Calculated properties

cubic Ti3HgC (Pm-3m, No. 221) / DFT-PBEsol / logarithmic average phonon frequency ω_log: 20.8 meV / λep⟨(ħω)²⟩: 269 meV²
hexagonal LiMg2Al2B10 (P6/mmm, No. 191) / DFT-r2SCAN / logarithmic average phonon frequency ω_log: 63.2 meV / intrinsic London penetration depth calculated with r²SCAN: 38 nm / r2SCAN superconducting coherence length in the clean limit: 456 nm / superconducting gap variation over the Fermi surface (r2SCAN): 370 % / λ⟨ω²⟩ (r2SCAN): 2310 meV²
ThAsS (P4/nmm) / DFT-PBEsol / logarithmic average phonon frequency ω_log: 13.8 meV / λep⟨(ħω)²⟩: 90 meV²
tetragonal LiZnAl2 (P4/mmm, No. 123) / DFT-PBEsol / logarithmic average phonon frequency ω_log: 21.3 meV / λL (clean limit): 28 nm / superconducting coherence length in the clean limit: 3836 nm / λep⟨(ħω)²⟩: 270 meV²
cubic IrHg4 (Im-3m, No. 229) / DFT-PBEsol / logarithmic average phonon frequency ω_log: 6.5 meV / λL (clean limit): 68 nm / superconducting coherence length in the clean limit: 521 nm / λep⟨(ħω)²⟩: 38 meV²
LiNb2Se4 (P-3m1) / DFT-PBEsol / logarithmic average phonon frequency ω_log: 16.7 meV / λL (clean limit): 99 nm / superconducting coherence length in the clean limit: 107 nm / relative spread of the superconducting gap Δk across the Fermi surface: 57 % / λep⟨(ħω)²⟩: 236 meV²
cubic ScHf3BN3 (Pm-3m, No. 221) / DFT-PBEsol / logarithmic average phonon frequency ω_log: 36.1 meV / λep⟨(ħω)²⟩: 586 meV²
tetragonal Sr2Cd (I4/mmm, No. 139) / DFT-PBEsol / logarithmic average phonon frequency ω_log: 8.1 meV / λep⟨(ħω)²⟩: 19 meV²
hexagonal Hf3Ir3GeSi2 (P-62m, No. 189) / DFT-r2SCAN / logarithmic average phonon frequency ω_log: 11.0 meV / intrinsic London penetration depth calculated with r²SCAN: 93 nm / r2SCAN superconducting coherence length in the clean limit: 135 nm / superconducting gap variation over the Fermi surface (r2SCAN): 53 % / λ⟨ω²⟩ (r2SCAN): 166 meV²
cubic Sc2TcRh (Fm-3m, No. 225) / DFT-PBEsol / logarithmic average phonon frequency ω_log: 17.7 meV / λL (clean limit): 36 nm / superconducting coherence length in the clean limit: 850 nm / λep⟨(ħω)²⟩: 171 meV²
trigonal Ac3Ir (P-3m1, No. 164) / DFT-PBEsol / logarithmic average phonon frequency ω_log: 4.8 meV / λL (clean limit): 91 nm / superconducting coherence length in the clean limit: 351 nm / relative spread of the superconducting gap Δk across the Fermi surface: 92 % / λep⟨(ħω)²⟩: 21 meV²
tetragonal Ag3GeTe4 (I-42m, No. 121) / DFT-PBEsol / logarithmic average phonon frequency ω_log: 5.9 meV / λep⟨(ħω)²⟩: 40 meV²
rhombohedral Sc2Zr2MoTc7 (R3m, No. 160) / DFT-PBEsol / logarithmic average phonon frequency ω_log: 15.5 meV / λL (clean limit): 66 nm / superconducting coherence length in the clean limit: 16 nm / relative spread of the superconducting gap Δk across the Fermi surface: 35 % / λep⟨(ħω)²⟩: 358 meV²
tetragonal KIrAs (P4/nmm, No. 129) / DFT-PBEsol / logarithmic average phonon frequency ω_log: 11.8 meV / λL (clean limit): 82 nm / superconducting coherence length in the clean limit: 932 nm / λep⟨(ħω)²⟩: 96 meV²
cubic Zr3NbN4 (Pm-3m, No. 221) / DFT-PBEsol / logarithmic average phonon frequency ω_log: 19.5 meV / λL (clean limit): 33 nm / superconducting coherence length in the clean limit: 29 nm / relative spread of the superconducting gap Δk across the Fermi surface: 49 % / λep⟨(ħω)²⟩: 1178 meV²
hexagonal YIrP (P6_3/mmc, No. 194) / DFT-PBEsol / logarithmic average phonon frequency ω_log: 12.8 meV / λL (clean limit): 49 nm / superconducting coherence length in the clean limit: 56 nm / relative spread of the superconducting gap Δk across the Fermi surface: 40 % / λep⟨(ħω)²⟩: 270 meV²
tetragonal RaRu2Sb2 (I4/mmm, No. 139) / DFT-PBEsol / logarithmic average phonon frequency ω_log: 9.7 meV / λep⟨(ħω)²⟩: 45 meV²
cubic MgZnGa6 (Fm-3m, No. 225) / DFT-PBEsol / logarithmic average phonon frequency ω_log: 8.3 meV / λL (clean limit): 29 nm / superconducting coherence length in the clean limit: 197 nm / relative spread of the superconducting gap Δk across the Fermi surface: 24 % / λep⟨(ħω)²⟩: 116 meV²
tetragonal Zr2NbCN2 (I4/mmm, No. 139) / DFT-PBEsol / logarithmic average phonon frequency ω_log: 28.6 meV / λL (clean limit): 37 nm / superconducting coherence length in the clean limit: 132 nm / relative spread of the superconducting gap Δk across the Fermi surface: 51 % / λep⟨(ħω)²⟩: 1025 meV²
CaPb3 (Pm-3m) / DFT-PBEsol / logarithmic average phonon frequency ω_log: 7.6 meV / λL (clean limit): 51 nm / superconducting coherence length in the clean limit: 6781 nm / λep⟨(ħω)²⟩: 33 meV²
cubic CuTlIn (F-43m, No. 216) / DFT-PBEsol / logarithmic average phonon frequency ω_log: 8.9 meV / λL (clean limit): 28 nm / superconducting coherence length in the clean limit: 7326 nm / λep⟨(ħω)²⟩: 48 meV²
cubic PdPt3 (Pm-3m, No. 221) / DFT-PBEsol / logarithmic average phonon frequency ω_log: 12.2 meV / λL (clean limit): 30 nm / superconducting coherence length in the clean limit: 1302 nm / λep⟨(ħω)²⟩: 83 meV²
LiNbRu2 (Fm-3m) / DFT-PBEsol / logarithmic average phonon frequency ω_log: 16.3 meV / λL (clean limit): 53 nm / superconducting coherence length in the clean limit: 37 nm / relative spread of the superconducting gap Δk across the Fermi surface: 51 % / λep⟨(ħω)²⟩: 290 meV²
tetragonal CaSnH (P4/nmm, No. 129) / DFT-PBEsol / logarithmic average phonon frequency ω_log: 9.6 meV / λL (clean limit): 46 nm / superconducting coherence length in the clean limit: 4854 nm / λep⟨(ħω)²⟩: 117 meV²
PaTaC2 (R-3m) / DFT-PBEsol / logarithmic average phonon frequency ω_log: 28.3 meV / λep⟨(ħω)²⟩: 487 meV²
cubic LaLuMg2 (Fm-3m, No. 225) / DFT-PBEsol / logarithmic average phonon frequency ω_log: 10.8 meV / λL (clean limit): 70 nm / superconducting coherence length in the clean limit: 1566 nm / λep⟨(ħω)²⟩: 91 meV²
L21 Rh2CuSn / DFT-PBEsol / logarithmic average phonon frequency ω_log: 13.0 meV / λep⟨(ħω)²⟩: 28 meV²
β-ThSi2 / DFT-PBEsol / logarithmic average phonon frequency ω_log: 20.5 meV / λL (clean limit): 43 nm / superconducting coherence length in the clean limit: 3427 nm / λep⟨(ħω)²⟩: 334 meV²
orthorhombic ThSnH (Cmcm, No. 63) / DFT-PBEsol / logarithmic average phonon frequency ω_log: 17.5 meV / λL (clean limit): 51 nm / superconducting coherence length in the clean limit: 203 nm / relative spread of the superconducting gap Δk across the Fermi surface: 50 % / λep⟨(ħω)²⟩: 990 meV² / μ₀H_c(0 K): 24 mT
cubic Ru2AlSi (Fm-3m, No. 225) / DFT-PBEsol / logarithmic average phonon frequency ω_log: 21.7 meV / λep⟨(ħω)²⟩: 210 meV²
rhombohedral Sc2ON (R-3m, No. 166) / DFT-PBEsol / logarithmic average phonon frequency ω_log: 44.3 meV / λL (clean limit): 39 nm / superconducting coherence length in the clean limit: 5018 nm / λep⟨(ħω)²⟩: 764 meV²
orthorhombic ScZrSi2 (Amm2, No. 38) / DFT-PBEsol / logarithmic average phonon frequency ω_log: 26.5 meV / λep⟨(ħω)²⟩: 183 meV²